DFT results

rubidium zinc scandium fluoride Rb2Zn3ScF12 (#166) | r2SCAN | average Bader volume per Rb atom: 30.5 Å^3 | average Bader volume per Zn atom: 7.8 Å^3 | average Bader volume per Sc atom: 8.1 Å^3 | average Bader volume per F atom: 15.4 Å^3
Pt4SeS3 (P-4m2) | r2SCAN shifted to the HSE06 gap | calculated blueshift of the absorption onset from the bandgap: 0.42 eV | threshold energy for direct absorption of 10 per micrometer: 2.43 eV | absorption coefficient at 589 nm from direct transitions: 1.1 per μm | maximum theoretical PV efficiency for a 0.5-micrometer-thick absorber (direct absorption only): 21.1 %